{"formula": "rutile TiO2", "sg": "P42/mnm", "case": "Co on Ti's site, charge +2, spin 3/2, about Cs symmetry, nucleus: Co with 6 O at 1.81 to 1.91 Å, part of the defect, 1.83 Å from the atom with the most spin", "xc": "HSE06", "remark": "transition-metal guests' couplings missed their lab check; a lower, rearranged state exists; the orbital term is left out, and may be large", "isotropic hyperfine coupling constant of ⁵⁹Co [MHz]": -59.1, "b(⁵⁹Co) (defined by A_∥ = a + 2b) [MHz]": -15.3}
{"formula": "hafnium silicate", "sg": "I4_1/amd, #141", "case": "Co atom occupying a Hf lattice site, charge -1, spin 2, about C2v symmetry, nucleus: Co with 6 O at 2.03 to 2.12 Å, part of the defect and with the most spin", "xc": "DD-PBE0 on HSE06 geometries", "remark": "transition-metal guests' couplings missed their lab check; the orbital term is left out, and may be large", "isotropic hyperfine coupling constant of ⁵⁹Co [MHz]": -174, "b(⁵⁹Co) (defined by A_∥ = a + 2b) [MHz]": 47.9}
{"formula": "wurtzite GaN", "sg": "P63mc", "case": "Co on Ga's site, charge +1, spin 5/2, about C3v symmetry, nucleus: Co with 4 N at 1.90 to 1.91 Å, part of the defect and with the most spin", "xc": "r2SCAN on HSE06 geometries", "remark": "transition-metal guests' couplings missed their lab check; the orbital term is left out, and may be large; in a test radical the isotropic part was over 25% off the all-electron value", "isotropic hyperfine coupling constant of ⁵⁹Co [MHz]": -105, "b(⁵⁹Co) (defined by A_∥ = a + 2b) [MHz]": 0.67}
{"formula": "hexagonal La2O3", "sg": "P-3m1", "case": "Co on La's site, charge +2, spin 3, about Cs symmetry, nucleus: Co with 4 O at 1.79 to 1.84 Å, part of the defect and with the most spin", "xc": "PBEsol on HSE06 geometries", "remark": "transition-metal guests' couplings missed their lab check; a lower, rearranged state exists; not a gapped ground state in this method; the orbital term is left out, and may be large", "isotropic hyperfine coupling constant of ⁵⁹Co [MHz]": -73.8, "b(⁵⁹Co) (defined by A_∥ = a + 2b) [MHz]": -1.77}